First-principles data

Task: estimate the r2SCAN result for an O-O dimer formed by self-trapped holes (peroxide, defect charge +2) in a-InGaZnO4 at a reduced mass density of 5.53 g/cm³ (sites at the valence band top, averaged) (remark: a learned potential made the glass; not checked against measurements, and a related check on crystals missed).
Answer: (2+/0) defect level below the bottom of the conduction band 1.58 eV and (2+/0) defect level above the top of the valence band -0.21 eV